Relaxed structures from a DFT study of one Cl atom on free-standing graphene with a divacancy whose 4 rim atoms are replaced by N

They can include metastable forms, forms that only their symmetry keeps from distorting, and reference structures, such as a clean host or a free molecule. Many lattices were held, and may come from another functional. Learned potentials proposed many of the starting structures, and made any amorphous part.

A sheet (66 C, 1 Cl and 4 N atoms, net moment 1 μB), relaxed in r2SCAN+rVV10:
71
Lattice="14.7365 0 0 -7.3683 12.7622 0 0 0 14" pbc="T T F"
N 1.873 0.408 5.55
N -0.563 1.815 5.531
C 1.87 1.73 5.593
C 0.579 2.47 5.597
C 6.761 0.344 5.74
C 4.293 0.365 5.695
C 11.757 1.716 5.748
C 4.308 1.777 5.689
C 6.778 1.761 5.735
C 10.513 2.432 5.748
C 3.082 2.482 5.673
C 5.549 2.476 5.716
C 8.019 2.457 5.747
C 12.992 2.463 5.656
C -1.813 3.891 5.688
C 0.624 3.898 5.713
C 3.082 3.898 5.696
C 5.543 3.886 5.727
C 8.009 3.876 5.747
C 10.478 3.864 5.731
C -0.603 4.613 5.692
C 1.856 4.609 5.707
C 4.309 4.598 5.721
C 6.776 4.587 5.747
C 9.242 4.577 5.745
C 11.689 4.591 5.721
C -3.064 6.015 5.735
C -0.614 6.031 5.712
C 1.846 6.019 5.723
C 4.304 6.014 5.747
C -1.847 6.739 5.729
C 0.612 6.732 5.728
C 3.075 6.723 5.745
C 0.602 8.149 5.746
C -1.864 8.161 5.743
C -0.63 8.862 5.745
C -3.133 10.308 5.747
C -0.639 10.28 5.746
C -4.373 11.025 5.749
C -1.874 10.995 5.734
C -1.851 12.408 5.727
C -4.345 12.472 5.662
C 9.231 0.331 5.768
C 11.728 0.266 5.838
C 9.255 1.744 5.76
C 6.767 6.004 5.767
C 9.224 5.999 5.758
C 5.534 6.718 5.772
C 7.991 6.705 5.78
C 10.443 6.723 5.753
C -4.311 8.147 5.767
C 3.069 8.14 5.77
C 5.527 8.13 5.803
C 7.977 8.128 5.811
C 4.297 8.841 5.802
C 6.752 8.838 5.833
C 9.191 8.849 5.803
C -3.099 8.874 5.758
C 1.835 8.851 5.766
C -5.615 10.277 5.838
C 1.83 10.262 5.78
C 4.297 10.256 5.833
C 0.602 10.977 5.76
C 3.07 10.962 5.811
C 0.62 12.395 5.756
C 3.088 12.374 5.803
C 6.796 10.263 5.915
C 5.509 11.007 5.916
N 7.945 10.923 5.952
N 5.508 12.332 5.952
Cl 0.74 3.872 8.469

A sheet (66 C, 1 Cl and 4 N atoms, net moment 1 μB), relaxed in r2SCAN+rVV10:
71
Lattice="14.7365 0 0 -7.3683 12.7622 0 0 0 14" pbc="T T F"
C 6.792 10.284 5.739
N 7.939 10.942 5.703
C 5.505 11.031 5.74
N 5.499 12.358 5.708
C 11.716 0.284 5.841
C 7.97 8.147 5.85
C 6.746 8.858 5.828
C -5.62 10.293 5.82
C 4.293 10.278 5.833
C 9.223 0.347 5.911
C 6.754 0.359 5.944
C 11.739 1.73 5.948
C 6.771 1.777 5.949
C 9.245 1.759 5.921
C 10.502 2.447 5.938
C 8.01 2.474 5.934
C 8.001 3.893 5.931
C 10.469 3.88 5.942
C 4.304 4.615 5.95
C 6.771 4.604 5.929
C 9.234 4.594 5.927
C 11.68 4.604 5.937
C -3.071 6.03 5.919
C -0.619 6.045 5.945
C 1.839 6.034 5.933
C 4.298 6.032 5.919
C 6.761 6.022 5.902
C 9.218 6.016 5.905
C 0.605 6.747 5.929
C 3.069 6.74 5.914
C 5.528 6.737 5.895
C 7.984 6.723 5.885
C 10.437 6.738 5.903
C -1.853 6.753 5.923
C 5.521 8.15 5.863
C -4.317 8.164 5.889
C -1.87 8.176 5.911
C 0.596 8.166 5.912
C 3.064 8.159 5.892
C -3.105 8.889 5.898
C -0.635 8.877 5.914
C 1.829 8.869 5.896
C 4.291 8.861 5.864
C 9.185 8.866 5.855
C -3.141 10.324 5.914
C -0.645 10.297 5.921
C 1.824 10.279 5.888
C -4.379 11.04 5.91
C -1.881 11.011 5.936
C 0.595 10.994 5.912
C 3.064 10.98 5.858
C 0.612 12.411 5.923
C 3.08 12.391 5.871
C 4.287 0.381 5.99
C 4.305 1.792 6.002
C 3.079 2.499 6.026
C 5.543 2.492 5.969
C 12.968 2.478 6.042
C -1.82 3.902 5.975
C 0.62 3.911 5.998
C 3.078 3.913 5.981
C 5.538 3.903 5.952
C -0.606 4.622 5.978
C 1.847 4.62 5.964
C -1.857 12.424 5.954
C -4.352 12.489 6.006
N 1.868 0.423 6.111
C 1.87 1.746 6.107
C 0.59 2.49 6.117
N -0.577 1.855 6.196
Cl 14.124 0.72 8.297
